Ni2B (I4/mcm), (101) surface, 6.5 Å film by PBE+rVV10L => work function 4.94 eV